Computed values

Crystal  System  Functional  Remark  E_seg relative to a substitutional site in bulk NiAl (negative if bound) [eV]
titanium substituting for aluminum at the Σ7 (321)[-111] symmetric tilt grain boundary in CsCl-type NiAl  one solute per 0.92 nm² of GB, occupying the most loosely packed Al site  DFT (r2SCAN)  not checked against measurements  -0.35